Computed values

With SCAN, we obtain for the polar orthorhombic HfO$_2$ (100) surface (#29) (7.8 Å slab) an E$_{vac}$ − E$_{VBM}$ of 7.48 eV.

With DFT-r2SCAN, we obtain for monoclinic ZnCo$_3$F$_8$ (#10) a maximum site-projected spin moment of 2.646 μ_B.

With DFT-PBEsol, we obtain for tetragonal Al$_4$NiMo (#139) a length of lattice vector a of 6.075 Å, a cell parameter along the c axis of 5.509 Å, a calculated density of 4.288 g/cm^3, a mean nearest-neighbour distance of 2.552 Å and an average distance from Ni to its 10 nearest neighbors of 2.592 Å.

With DFT-r2SCAN, we obtain for Sn substituting for P in cristobalite-like BPO$_4$ (1 in every 5 substituted) (remark: doubtful) a substitution energy of 6.61 eV.